At the HSE06 level, a thin film exposing the (110) face of IrSc2Mg (≈9-Å-thick layer, indices in the ordered crystal's lattice basis) shows a WF of 3.7 eV.

According to PBEsol, the (010) surface of Nb3MoRu2 [Cmmm] (13.4 Å film) has a WF of 4.5 eV.

At the PBEsol level, IrTaSr (100) [No. 129] (thickness t = 6.8 Å) shows a WF of 3.4 eV.

According to r²SCAN, SnIn2Ni6Sb (11-20) [No. 187] (thickness t = 8.3 Å) has a WF of 4.6 eV.